Relaxed structures from a DFT study of a Ge vacancy near the interface of SiO2 on Si0.75Ge0.25(110) strained to Si

They can include metastable forms and reference structures, such as a clean host or a free molecule. Learned potentials proposed many of the starting structures, and made any amorphous part.

A periodic cell (Ge23H6O73Si128, charge -1, net moment 1 μB), relaxed in HSE06:
230
Lattice="10.8886 0 0 0 11.5491 0 -0.1192 0.8476 31.2664" pbc="T T T"
Si 1.528 4.063 0.564
Si 1.524 0.284 0.678
Si 7.966 2.126 0.675
Si 2.881 6.008 0.707
Si 7.992 6.048 0.668
Si 1.481 7.868 0.7
Si 2.922 2.171 0.81
Si 2.752 9.842 0.771
Si 8.088 9.903 0.837
Si 6.649 0.185 0.876
Si 6.718 4.1 0.879
Si 6.732 7.999 0.887
Si 9.524 2.153 2.498
Si 0.041 4.08 2.464
Si 9.514 5.98 2.51
Si 0.038 0.252 2.56
Ge 0.033 7.909 2.62
Si 4.053 6.011 2.738
Si 9.554 9.886 2.656
Si 5.372 0.2 2.808
Si 4.083 2.136 2.812
Ge 5.429 4.086 2.848
Ge 5.426 7.95 2.849
Si 4.016 9.857 2.753
Si 8.172 2.142 4.494
Si 1.334 4.107 4.47
Si 1.286 0.204 4.596
Si 2.704 6.004 4.633
Si 8.229 5.99 4.551
Ge 8.2 9.86 4.644
Si 6.788 0.242 4.655
Ge 2.651 2.147 4.669
Si 6.878 4.086 4.699
Si 1.317 7.888 4.665
Si 6.858 7.888 4.731
Ge 2.701 9.82 4.715
Ge 0.019 4.101 6.443
Si -0.022 0.194 6.536
Ge 9.484 2.125 6.497
Si 4.112 6.006 6.548
Si 9.518 6.013 6.531
Si 5.442 0.194 6.596
Ge 4.087 2.184 6.638
Si 5.509 4.115 6.602
Si -0.02 7.917 6.598
Si 9.53 9.836 6.62
Si 5.572 7.852 6.704
Si 4.142 9.786 6.662
Ge 1.361 0.241 8.492
Si 8.095 2.091 8.46
Si 1.281 4.117 8.47
Si 6.831 4.053 8.53
Ge 2.7 6.04 8.49
Si 8.168 9.82 8.543
Si 6.777 11.722 8.505
Si 2.671 2.225 8.557
Si 1.258 7.945 8.578
Si 2.714 9.805 8.551
Ge 8.509 5.775 8.728
Si 6.97 7.8 8.681
Si 10.531 4.338 10.161
Si 10.847 0.301 10.436
Si 9.465 2.234 10.353
Si 4.082 6.087 10.431
Si 9.524 9.909 10.45
Ge 5.375 11.816 10.45
Si 3.996 2.234 10.468
Ge 5.441 4.132 10.474
Si 10.742 7.909 10.523
Si 5.482 7.957 10.512
Si 4.055 9.834 10.48
Ge 8.397 6.185 12.093
Si 1.105 4.269 12.167
Si 2.553 2.32 12.309
Si 8.108 2.264 12.282
Ge 2.625 6.117 12.319
Si 1.343 11.86 12.335
Si 6.761 0.349 12.391
Si 6.885 4.257 12.369
Si 1.265 8.079 12.394
Si 2.697 9.934 12.405
Ge 8.123 9.945 12.385
Si 6.8 7.968 12.455
Si 4.001 2.288 14.208
Ge 9.515 2.274 14.2
Si 5.442 4.147 14.248
Si -0.037 4.243 14.226
Si 9.471 6.139 14.237
Ge 4.076 6.114 14.296
Ge 0.003 11.829 14.321
Si 5.361 11.913 14.274
Si -0.046 8.021 14.351
Si 5.421 8.077 14.367
Si 9.471 9.912 14.359
Si 4.03 9.97 14.362
Si 1.433 4.158 16.078
Si 2.769 2.24 16.198
Ge 8.189 2.249 16.22
Si 6.723 4.144 16.206
Si 2.713 6.083 16.241
Ge 8.052 6.114 16.151
Si 8.04 9.97 16.227
Si 6.718 11.897 16.207
Ge 1.296 8.028 16.344
Si 2.706 9.975 16.346
Si 1.358 11.907 16.297
Si 6.663 8.07 16.376
Si 0.175 4.245 18.005
Si 9.496 5.981 18.006
Si 9.662 2.372 18.126
Si 9.386 10.031 18.129
Si 4.101 2.234 18.153
Si 5.444 4.147 18.176
Si 4.028 6.019 18.175
Si 10.63 8.023 18.21
Si 5.434 11.845 18.176
Si -0.036 11.861 18.217
Si 5.264 7.988 18.351
Si 3.985 10.023 18.352
H 3.171 2.236 19.321
O 8.606 5.535 19.331
O 8.646 2.788 19.36
O 1.04 4.381 19.424
O 6.393 4.132 19.535
O 8.524 10.175 19.536
O 6.41 11.77 19.509
O 3.132 5.975 19.557
O 0.831 11.629 19.602
O 3.11 10.332 19.732
O 6.064 7.712 19.793
Si 7.965 4.159 19.891
Si 1.903 5.359 20.387
Si 7.408 10.906 20.431
Si 0.264 7.956 20.482
Si 1.749 10.687 20.545
O 1.015 6.585 20.949
O 1.065 9.285 20.953
H 9.851 7.978 21.177
Si 6.105 8.231 21.313
O 6.65 9.752 21.278
O 8.245 4.155 21.46
O 8.054 11.933 21.501
O 2.451 4.526 21.654
O 1.927 11.477 21.939
O 4.636 8.267 22.013
O 6.982 7.26 22.294
O 3.05 2.118 22.576
O 4.909 3.986 22.553
Si 3.312 3.704 22.715
Si 8.691 4.617 22.916
Si 7.673 0.851 22.995
O 6.58 2.029 23.005
O 9.163 6.172 23.001
Si 2.047 0.988 23.145
O 9.919 3.725 23.441
Si 8.096 7.295 23.486
O 0.67 1.695 23.625
Si 6.048 3.434 23.576
Si 4.459 8.367 23.616
O 8.423 8.884 23.665
O 8.999 1.286 23.781
O 7.326 4.406 23.785
O 6.999 11.175 23.771
O 3.23 9.317 23.999
Si 10.178 2.303 24.169
O 4.111 6.895 24.217
O 2.908 4.069 24.253
O 5.836 8.93 24.27
Si 7.237 9.733 24.41
O 2.654 11.799 24.46
H 0.422 9.183 24.846
O 0.81 10.056 24.882
O 5.315 3.29 25.021
Si 2.404 10.289 24.993
O 7.848 6.866 25.054
Si 3.869 3.81 25.539
Si 3.6 6.713 25.745
O 10.112 2.55 25.777
O 1.999 6.973 25.853
O 7.62 9.963 25.961
O 10.296 7.152 26.161
O 9.062 4.887 26.348
O 3.984 5.242 26.291
Si 8.812 6.482 26.301
H 6.664 0.72 26.519
O 3.247 2.693 26.508
O 2.916 10.054 26.519
O 4.362 7.843 26.596
Si 9.475 3.449 26.962
Si 0.818 7.039 26.952
Si 6.798 10.899 27.011
O 5.357 10.244 27.22
Si 4.098 9.272 27.305
O 8.16 2.8 27.659
O 8.133 7.034 27.654
O 1.412 1.298 27.839
O 0.917 5.766 27.909
O 1.033 8.306 27.914
Si 2.681 2.283 27.953
O 10.512 3.6 28.195
O 7.533 10.887 28.446
O 9.913 12.021 28.604
O 2.207 3.631 28.715
O 9.722 9.425 28.747
O 3.798 1.504 28.827
Si 0.827 4.461 28.831
O 3.891 8.878 28.865
Si 7.492 3.351 29.031
O 7.419 4.946 28.955
Si 7.443 6.543 29.025
Si 0.586 12.109 29.011
O 5.97 2.845 29.12
O 5.933 7.124 29.11
Si 0.393 9.175 29.098
Si 8.97 10.807 29.126
O 1.156 10.601 29.162
Si 4.831 2.061 29.939
Si 4.782 7.972 29.879
O 8.343 2.904 30.345
O 8.33 6.972 30.322
O 0.711 1.3 30.443
O 0.588 4.843 30.38
O 0.516 8.504 30.556
O 3.786 6.969 30.668
O 8.865 10.88 30.727
O 5.54 0.898 30.804
O 4.001 3.025 30.931
O 5.534 8.962 30.905
H 3.584 10.709 30.903
H 5.626 4.984 31.026

A periodic cell (Ge23H6O73Si128, charge -2), relaxed in HSE06:
230
Lattice="10.8886 0 0 0 11.5491 0 -0.1192 0.8476 31.2664" pbc="T T T"
Si 1.515 4.095 0.58
Si 1.507 0.319 0.683
Si 7.955 2.167 0.687
Si 2.869 6.041 0.714
Si 7.984 6.084 0.661
Si 1.469 7.904 0.704
Si 2.908 2.205 0.823
Si 2.74 9.88 0.771
Si 8.072 9.94 0.843
Si 6.639 0.226 0.893
Si 6.703 4.14 0.884
Si 6.718 8.033 0.882
Si 9.512 2.201 2.508
Si 0.029 4.125 2.486
Si 9.501 6.024 2.496
Si 0.019 0.296 2.562
Ge 0.018 7.954 2.62
Si 4.035 6.049 2.745
Si 9.536 9.931 2.66
Si 5.359 0.25 2.821
Si 4.062 2.182 2.829
Ge 5.405 7.994 2.839
Si 4.002 9.905 2.752
Ge 5.417 4.127 2.855
Si 8.166 2.198 4.509
Si 1.306 4.158 4.514
Si 8.213 6.045 4.528
Si 1.264 0.253 4.599
Si 2.686 6.049 4.643
Si 6.774 0.307 4.67
Ge 2.626 2.197 4.687
Si 6.864 4.137 4.708
Si 1.307 7.939 4.663
Si 6.837 7.937 4.719
Ge 2.684 9.876 4.711
Ge 8.179 9.914 4.652
Si 10.855 0.242 6.548
Ge 9.476 2.177 6.52
Ge -0.01 4.169 6.503
Si 9.483 6.084 6.505
Si 5.427 0.271 6.613
Si 5.486 4.16 6.613
Si 4.089 6.048 6.559
Si -0.019 7.966 6.598
Si 4.141 9.859 6.644
Si 9.523 9.88 6.619
Ge 4.036 2.256 6.676
Si 5.537 7.912 6.682
Ge 1.36 0.298 8.504
Si 8.093 2.153 8.487
Si 6.833 4.121 8.52
Ge 2.669 6.089 8.5
Si 2.736 9.869 8.531
Si 8.168 9.859 8.547
Si 6.788 11.771 8.509
Si 2.591 2.33 8.599
Si 1.149 4.238 8.607
Si 6.943 7.85 8.629
Si 1.281 8.036 8.572
Ge 8.49 5.88 8.693
Si 10.83 0.337 10.437
Si 9.47 2.299 10.386
Si 10.337 4.533 10.368
Si 4.075 6.083 10.43
Si 10.715 7.827 10.429
Si 9.592 9.893 10.416
Ge 5.373 11.823 10.446
Si 3.983 2.242 10.468
Ge 5.438 4.13 10.469
Si 5.492 7.942 10.485
Si 4.068 9.834 10.474
Ge 8.466 5.897 12.104
Si 1.111 4.248 12.209
Si 8.097 2.174 12.294
Si 2.56 2.305 12.326
Ge 2.616 6.114 12.318
Si 1.248 8.077 12.307
Ge 8.168 9.865 12.339
Si 1.353 11.845 12.323
Si 6.835 4.131 12.41
Si 6.911 7.841 12.358
Si 2.701 9.909 12.394
Si 6.772 11.806 12.385
Si 4.003 2.217 14.221
Ge 9.525 2.232 14.205
Si 5.415 4.084 14.278
Si 0.004 4.184 14.276
Ge 4.09 6.078 14.277
Si 9.512 6.069 14.255
Si -0.027 7.977 14.298
Si 5.5 7.997 14.3
Si 4.075 9.897 14.324
Si 9.483 9.861 14.34
Ge 0.012 11.783 14.31
Si 5.381 11.85 14.27
Si 1.473 4.102 16.111
Si 2.784 2.171 16.213
Ge 8.197 2.204 16.224
Si 6.733 4.101 16.211
Si 2.738 6.044 16.23
Ge 8.07 6.068 16.151
Si 8.06 9.923 16.217
Si 6.734 11.847 16.205
Ge 1.305 7.979 16.309
Si 2.74 9.908 16.317
Si 1.377 11.839 16.282
Si 6.681 8.025 16.352
Si 0.197 4.203 18.018
Si 9.516 5.938 18.003
Si 9.677 2.332 18.121
Si 9.401 9.989 18.121
Si 4.122 2.185 18.16
Si 5.46 4.106 18.18
Si 4.043 5.981 18.168
Si 10.651 7.984 18.192
Si -0.02 11.816 18.2
Si 5.449 11.798 18.171
Si 5.279 7.949 18.334
Si 3.996 9.978 18.339
H 3.202 2.186 19.337
O 8.629 5.495 19.335
O 8.673 2.745 19.373
O 6.412 4.09 19.541
O 1.034 4.345 19.458
O 3.133 5.944 19.546
O 8.544 10.141 19.536
O 6.418 11.725 19.513
O 0.841 11.602 19.596
O 3.115 10.289 19.722
O 6.083 7.685 19.783
Si 7.986 4.118 19.888
Si 1.909 5.338 20.387
Si 7.426 10.871 20.427
Si 0.275 7.932 20.465
Si 1.758 10.659 20.534
O 1.031 6.57 20.953
O 1.065 9.265 20.957
H 9.859 7.949 21.156
Si 6.119 8.202 21.301
O 6.675 9.718 21.285
O 8.258 4.125 21.463
O 8.064 11.906 21.499
O 2.469 4.524 21.664
O 1.937 11.46 21.928
O 4.65 8.239 22.003
O 6.99 7.228 22.289
O 3.048 2.107 22.572
O 4.921 3.964 22.559
Si 3.322 3.691 22.717
Si 8.704 4.593 22.914
Si 7.68 0.828 22.99
O 6.582 2.003 23.01
O 9.174 6.148 23.004
Si 2.049 0.971 23.133
O 9.935 3.707 23.445
Si 8.103 7.271 23.48
O 0.674 1.672 23.633
Si 6.059 3.412 23.58
Si 4.467 8.346 23.604
O 8.431 8.86 23.66
O 9.003 1.27 23.779
O 7.341 4.378 23.788
O 7.01 11.151 23.768
O 3.241 9.305 23.982
Si 10.182 2.285 24.176
O 4.105 6.882 24.214
O 2.919 4.054 24.256
O 5.844 8.905 24.262
Si 7.244 9.708 24.404
O 2.663 11.785 24.447
H 0.44 9.159 24.791
O 0.817 10.035 24.855
O 5.325 3.279 25.027
O 7.845 6.848 25.047
Si 2.411 10.274 24.973
Si 3.879 3.802 25.542
Si 3.599 6.707 25.746
O 10.101 2.54 25.783
O 1.998 6.969 25.864
O 7.624 9.941 25.956
O 10.292 7.152 26.151
O 9.065 4.885 26.349
O 3.99 5.237 26.29
Si 8.809 6.479 26.298
O 3.254 2.692 26.516
O 2.914 10.045 26.502
H 6.675 12.257 26.479
O 4.365 7.841 26.588
Si 9.47 3.446 26.969
Si 0.808 7.049 26.956
Si 6.802 10.893 26.992
O 5.355 10.248 27.196
Si 4.099 9.273 27.293
O 8.127 7.043 27.644
O 8.151 2.809 27.668
O 1.404 1.318 27.838
O 0.894 5.783 27.922
O 1.015 8.325 27.905
Si 2.676 2.299 27.962
O 10.511 3.604 28.198
O 7.527 10.902 28.429
O 9.904 12.04 28.598
O 2.202 3.655 28.707
O 9.711 9.447 28.75
O 3.787 1.523 28.843
Si 0.817 4.475 28.842
O 7.407 4.965 28.939
O 3.884 8.891 28.851
Si 7.478 3.37 29.037
Si 7.429 6.561 29.018
Si 0.576 12.131 29.011
O 5.954 2.868 29.12
O 5.919 7.141 29.098
Si 0.384 9.196 29.095
O 1.147 10.622 29.148
Si 8.958 10.83 29.126
Si 4.775 7.993 29.877
Si 4.819 2.09 29.953
O 8.315 6.997 30.308
O 0.7 1.325 30.438
O 8.329 2.936 30.351
O 0.578 4.854 30.389
O 0.514 8.528 30.55
O 3.776 7.001 30.671
O 8.84 10.915 30.721
O 5.533 0.931 30.815
O 3.985 3.058 30.936
O 5.535 8.994 30.882
H 3.562 10.748 30.894
H 5.619 5.018 31.023

A periodic cell (Ge23H6O73Si128, charge -2, net moment 2 μB), relaxed in HSE06:
230
Lattice="10.8886 0 0 0 11.5491 0 -0.1192 0.8476 31.2664" pbc="T T T"
Si 1.511 4.085 0.576
Si 1.5 0.308 0.676
Si 7.942 2.156 0.678
Si 2.864 6.031 0.709
Si 7.978 6.07 0.655
Si 1.464 7.892 0.701
Si 2.902 2.192 0.814
Si 2.733 9.869 0.766
Si 8.067 9.926 0.84
Si 6.631 0.212 0.885
Si 6.692 4.129 0.877
Si 6.714 8.019 0.88
Si 9.498 2.186 2.498
Si 0.02 4.109 2.478
Si 9.492 6.008 2.486
Si 0.007 0.286 2.55
Ge 0.012 7.935 2.614
Si 4.031 6.036 2.74
Si 3.994 9.89 2.748
Si 9.535 9.912 2.654
Si 5.351 0.233 2.816
Si 4.053 2.167 2.821
Ge 5.402 7.98 2.836
Ge 5.409 4.111 2.85
Si 8.157 2.176 4.505
Si 1.289 4.146 4.508
Si 8.216 6.024 4.523
Si 1.249 0.247 4.585
Si 2.674 6.032 4.633
Ge 8.183 9.885 4.643
Si 6.777 0.271 4.658
Ge 2.618 2.186 4.68
Si 6.863 4.121 4.697
Si 1.295 7.923 4.66
Si 6.832 7.916 4.716
Ge 2.658 9.871 4.695
Si 10.847 0.224 6.54
Ge 9.474 2.161 6.512
Ge 10.861 4.161 6.498
Si 4.091 6.03 6.536
Si 9.437 6.063 6.531
Si 5.436 0.228 6.601
Ge 4.082 2.212 6.632
Si 5.496 4.144 6.605
Si 10.839 7.93 6.585
Si 4.095 9.839 6.633
Si 9.518 9.862 6.62
Si 5.494 7.921 6.656
Si 6.796 0.238 8.505
Ge 1.353 0.254 8.495
Si 8.102 2.18 8.483
Si 1.282 4.12 8.515
Si 6.853 4.163 8.508
Ge 2.698 6.042 8.491
Si 2.694 9.814 8.545
Si 8.136 9.853 8.529
Si 2.674 2.237 8.557
Si 1.248 7.941 8.56
Si 6.875 7.867 8.588
Ge 8.457 5.969 8.742
Si 10.689 4.286 10.339
Si 9.504 2.238 10.375
Si 4.091 6.09 10.429
Si 9.521 9.865 10.43
Ge 5.383 11.816 10.444
Si 10.832 11.823 10.438
Si 4.019 2.235 10.465
Ge 5.459 4.141 10.454
Si 10.734 7.848 10.499
Si 5.475 7.972 10.488
Si 4.048 9.835 10.474
Ge 8.44 6.156 12.047
Si 8.122 2.249 12.282
Si 1.229 4.159 12.251
Ge 2.653 6.08 12.331
Si 1.353 11.825 12.332
Si 2.635 2.246 12.354
Si 6.904 4.247 12.357
Si 6.816 7.935 12.428
Si 1.266 8.027 12.38
Si 2.692 9.896 12.399
Ge 8.133 9.916 12.376
Si 6.781 11.877 12.385
Si 4.063 2.233 14.239
Ge 9.531 2.252 14.204
Si 5.472 4.12 14.245
Si 9.488 6.101 14.22
Si -0.003 4.209 14.251
Ge 4.107 6.09 14.298
Si -0.035 7.986 14.345
Ge 0.016 11.803 14.318
Si 5.403 11.863 14.286
Si 5.447 8.051 14.353
Si 4.044 9.935 14.354
Si 9.488 9.881 14.35
Si 1.459 4.127 16.102
Ge 8.082 6.083 16.148
Si 2.794 2.207 16.206
Ge 8.206 2.22 16.224
Si 6.745 4.119 16.207
Si 2.736 6.056 16.238
Si 8.073 9.933 16.233
Si 6.752 11.855 16.217
Ge 1.314 8 16.336
Si 2.723 9.948 16.342
Si 1.374 11.879 16.294
Si 6.686 8.041 16.365
Si 0.196 4.22 18.018
Si 9.515 5.956 18.008
Si 9.678 2.348 18.127
Si 9.412 10.004 18.135
Si 4.125 2.205 18.159
Si 5.464 4.123 18.173
Si 4.045 5.995 18.172
Si 10.655 7.996 18.21
Si -0.018 11.839 18.212
Si 5.455 11.816 18.176
Si 5.282 7.964 18.339
Si 4 9.999 18.348
H 3.207 2.206 19.338
O 8.631 5.511 19.342
O 8.668 2.763 19.372
O 6.411 4.11 19.537
O 1.041 4.362 19.452
O 8.548 10.155 19.545
O 6.423 11.744 19.519
O 3.145 5.953 19.555
O 0.851 11.617 19.603
O 3.127 10.308 19.736
O 6.08 7.696 19.789
Si 7.983 4.135 19.89
Si 1.916 5.348 20.39
Si 7.426 10.884 20.433
Si 0.282 7.942 20.479
Si 1.766 10.672 20.542
O 1.041 6.579 20.962
O 1.075 9.276 20.96
H 9.871 7.96 21.177
Si 6.115 8.213 21.306
O 6.67 9.73 21.286
O 8.251 4.133 21.466
O 8.063 11.915 21.509
O 2.468 4.523 21.663
O 1.939 11.468 21.937
O 4.646 8.25 22.006
O 6.987 7.239 22.291
O 3.054 2.112 22.582
O 4.92 3.973 22.563
Si 3.323 3.697 22.721
Si 8.699 4.6 22.916
Si 7.678 0.835 22.999
O 6.581 2.01 23.018
O 9.171 6.155 23.002
Si 2.051 0.979 23.142
O 9.929 3.713 23.446
Si 8.101 7.278 23.48
O 0.673 1.681 23.632
Si 6.057 3.42 23.586
Si 4.463 8.354 23.607
O 8.428 8.868 23.663
O 9.002 1.275 23.788
O 7.338 4.386 23.793
O 7.005 11.158 23.775
O 3.238 9.312 23.987
Si 10.182 2.292 24.177
O 4.102 6.888 24.214
O 2.916 4.063 24.257
O 5.84 8.912 24.265
Si 7.24 9.714 24.408
O 2.658 11.791 24.457
H 0.426 9.168 24.808
O 0.81 10.042 24.851
O 5.321 3.287 25.032
O 7.842 6.852 25.045
Si 2.403 10.279 24.978
Si 3.873 3.808 25.546
Si 3.594 6.712 25.745
O 10.106 2.545 25.784
O 1.992 6.973 25.857
O 7.619 9.942 25.961
O 10.287 7.151 26.153
O 9.06 4.884 26.347
O 3.983 5.243 26.294
Si 8.804 6.478 26.297
O 3.246 2.694 26.515
O 2.899 10.044 26.507
H 6.681 12.261 26.493
O 4.359 7.846 26.587
Si 9.465 3.447 26.968
Si 0.806 7.043 26.952
Si 6.795 10.893 26.997
O 5.342 10.258 27.185
Si 4.091 9.277 27.293
O 8.117 7.039 27.641
O 8.146 2.804 27.66
O 1.395 1.31 27.831
O 0.899 5.77 27.908
O 1.014 8.313 27.909
Si 2.667 2.29 27.958
O 10.5 3.603 28.202
O 7.515 10.885 28.438
O 9.894 12.029 28.593
O 2.193 3.643 28.711
O 9.706 9.436 28.745
O 3.778 1.51 28.835
Si 0.812 4.47 28.839
O 7.391 4.956 28.929
O 3.881 8.893 28.851
Si 7.469 3.362 29.029
Si 7.418 6.552 29.012
Si 0.567 12.122 29.005
O 5.947 2.852 29.11
O 5.908 7.134 29.091
Si 0.378 9.187 29.094
O 1.139 10.614 29.144
Si 8.951 10.817 29.126
Si 4.812 2.075 29.945
Si 4.768 7.987 29.873
O 8.319 2.928 30.343
O 8.305 6.985 30.301
O 0.692 1.316 30.432
O 0.574 4.856 30.384
O 0.505 8.52 30.55
O 3.767 6.993 30.663
O 8.841 10.902 30.722
O 5.526 0.916 30.807
O 3.981 3.044 30.927
O 5.529 8.983 30.881
H 3.555 10.737 30.89
H 5.608 5.009 31.016

A periodic cell (Ge23H6O73Si128, charge -3, net moment 1 μB), relaxed in HSE06:
230
Lattice="10.8886 0 0 0 11.5491 0 -0.1192 0.8476 31.2664" pbc="T T T"
Si 1.519 4.094 0.588
Si 1.511 0.319 0.688
Si 7.956 2.169 0.69
Si 2.874 6.039 0.719
Si 7.993 6.082 0.663
Si 1.474 7.902 0.709
Si 2.913 2.204 0.827
Si 2.745 9.879 0.775
Si 8.075 9.938 0.85
Si 6.642 0.226 0.897
Si 6.705 4.142 0.89
Si 6.723 8.029 0.887
Si 9.513 2.203 2.507
Si 0.032 4.126 2.491
Si 9.501 6.023 2.498
Si 0.017 0.298 2.56
Ge 0.024 7.948 2.621
Si 9.544 9.925 2.66
Si 5.362 0.249 2.825
Si 4.063 2.183 2.834
Si 4.039 6.047 2.75
Ge 5.412 7.992 2.843
Si 4.006 9.904 2.757
Ge 5.423 4.126 2.866
Si 8.174 2.196 4.514
Si 1.297 4.161 4.527
Si 8.235 6.043 4.546
Si 1.257 0.26 4.597
Si 2.685 6.047 4.646
Si 6.795 0.295 4.663
Ge 2.626 2.199 4.694
Si 6.877 4.139 4.715
Si 1.305 7.937 4.671
Si 6.844 7.929 4.724
Ge 2.671 9.885 4.707
Ge 8.193 9.901 4.653
Ge 9.482 2.177 6.529
Ge -0.023 4.182 6.52
Si 10.853 0.236 6.552
Si 5.458 0.255 6.606
Si 5.505 4.158 6.624
Si 4.1 6.043 6.551
Si 9.446 6.088 6.565
Si -0.024 7.948 6.605
Si 4.128 9.866 6.633
Si 9.527 9.87 6.63
Ge 4.084 2.231 6.653
Si 5.509 7.933 6.665
Si 6.816 0.24 8.514
Ge 1.36 0.273 8.508
Si 8.105 2.191 8.501
Si 6.859 4.176 8.529
Ge 2.69 6.076 8.495
Si 2.73 9.849 8.529
Si 2.655 2.27 8.571
Si 1.257 4.162 8.557
Si 6.893 7.87 8.599
Si 1.28 8.009 8.578
Si 8.16 9.856 8.55
Ge 8.482 5.974 8.802
Si 9.512 2.26 10.389
Si 10.614 4.36 10.371
Si 4.089 6.083 10.431
Si 10.709 7.736 10.432
Si 9.595 9.819 10.419
Ge 5.39 11.814 10.447
Si 10.819 11.825 10.441
Si 4.011 2.228 10.47
Ge 5.449 4.128 10.469
Si 5.478 7.962 10.49
Si 4.06 9.836 10.475
Ge 8.409 6.012 11.996
Si 1.215 4.169 12.246
Si 8.106 2.218 12.285
Ge 2.635 6.098 12.324
Si 1.248 8.05 12.304
Ge 8.156 9.863 12.34
Si 1.355 11.819 12.325
Si 2.619 2.247 12.354
Si 6.848 4.19 12.408
Si 6.846 7.869 12.409
Si 2.696 9.89 12.399
Si 6.797 11.829 12.382
Si 4.038 2.194 14.249
Ge 9.529 2.235 14.198
Si 9.473 6.075 14.177
Si 5.426 4.079 14.273
Si -0.007 4.195 14.251
Ge 4.098 6.074 14.287
Si -0.038 7.961 14.288
Si 5.46 8.024 14.332
Si 4.055 9.912 14.343
Si 9.484 9.854 14.333
Ge 0.008 11.78 14.309
Si 5.407 11.838 14.28
Si 1.456 4.106 16.1
Ge 8.086 6.067 16.126
Si 2.775 2.172 16.213
Ge 8.203 2.204 16.22
Si 6.741 4.104 16.208
Si 2.731 6.04 16.231
Si 8.071 9.913 16.221
Si 6.752 11.838 16.215
Ge 1.299 7.976 16.3
Si 2.719 9.919 16.327
Si 1.359 11.846 16.291
Si 6.685 8.02 16.355
Si 0.192 4.202 18.014
Si 9.509 5.938 17.995
Si 9.673 2.332 18.122
Si 9.403 9.984 18.126
Si 4.12 2.187 18.156
Si 5.461 4.106 18.171
Si 4.04 5.979 18.165
Si 10.652 7.978 18.191
Si -0.029 11.818 18.208
Si 5.449 11.797 18.168
Si 5.278 7.947 18.327
Si 3.991 9.979 18.335
H 3.217 2.188 19.347
O 8.622 5.496 19.333
O 8.667 2.745 19.376
O 6.403 4.091 19.545
O 1.032 4.346 19.457
O 8.537 10.133 19.542
O 6.407 11.723 19.523
O 3.144 5.935 19.556
O 0.839 11.605 19.606
O 3.119 10.291 19.731
O 6.076 7.684 19.787
Si 7.978 4.119 19.881
Si 1.91 5.337 20.383
Si 7.42 10.867 20.427
Si 0.278 7.929 20.459
Si 1.758 10.657 20.533
O 1.038 6.57 20.958
O 1.065 9.263 20.959
H 9.867 7.945 21.161
Si 6.113 8.201 21.3
O 6.671 9.716 21.295
O 8.247 4.125 21.461
O 8.06 11.9 21.503
O 2.459 4.517 21.667
O 1.935 11.454 21.935
O 4.644 8.24 22.007
O 6.98 7.226 22.294
O 3.047 2.104 22.581
O 4.916 3.964 22.56
Si 3.317 3.689 22.716
Si 8.697 4.592 22.907
Si 7.676 0.826 22.99
O 6.578 2.002 23.012
O 9.17 6.147 23.001
Si 2.045 0.967 23.134
O 9.928 3.706 23.442
Si 8.099 7.269 23.476
O 0.668 1.669 23.632
Si 6.056 3.413 23.578
Si 4.464 8.347 23.606
O 8.427 8.86 23.657
O 8.997 1.27 23.784
O 7.338 4.378 23.788
O 7.003 11.153 23.773
O 3.238 9.305 23.987
Si 10.178 2.285 24.174
O 4.103 6.882 24.216
O 2.916 4.054 24.256
O 5.839 8.907 24.267
Si 7.241 9.708 24.403
O 2.656 11.785 24.453
H 0.437 9.156 24.797
O 0.815 10.031 24.864
O 5.324 3.281 25.027
O 7.845 6.847 25.044
Si 2.408 10.274 24.979
Si 3.877 3.801 25.542
Si 3.595 6.707 25.747
O 10.101 2.542 25.781
O 1.994 6.968 25.86
O 7.627 9.938 25.953
O 10.291 7.152 26.151
O 9.066 4.885 26.347
O 3.986 5.237 26.291
Si 8.807 6.479 26.298
O 3.255 2.689 26.514
O 2.916 10.047 26.506
H 6.679 12.253 26.48
O 4.361 7.84 26.589
Si 9.47 3.447 26.97
Si 0.807 7.048 26.956
Si 6.806 10.889 26.992
O 5.358 10.244 27.19
Si 4.1 9.272 27.297
O 8.122 7.044 27.639
O 8.152 2.807 27.666
O 1.405 1.317 27.835
O 0.895 5.781 27.918
O 1.017 8.324 27.902
Si 2.677 2.296 27.962
O 10.512 3.606 28.197
O 7.532 10.896 28.426
O 9.907 12.038 28.598
O 2.203 3.656 28.701
O 9.716 9.446 28.749
O 3.789 1.52 28.839
Si 0.818 4.474 28.845
O 7.402 4.964 28.922
O 3.886 8.893 28.853
Si 7.475 3.37 29.036
Si 7.425 6.56 29.016
Si 0.579 12.13 29.013
O 5.951 2.866 29.11
O 5.913 7.139 29.087
Si 0.389 9.195 29.097
O 1.151 10.621 29.14
Si 8.962 10.827 29.13
Si 4.777 7.991 29.88
Si 4.821 2.088 29.954
O 8.326 2.939 30.347
O 8.312 6.995 30.301
O 0.708 1.325 30.436
O 0.584 4.855 30.388
O 0.522 8.526 30.548
O 3.776 6.999 30.668
O 8.841 10.914 30.722
O 5.54 0.932 30.811
O 3.984 3.058 30.929
O 5.545 8.991 30.877
H 3.56 10.749 30.891
H 5.625 5.02 31.024
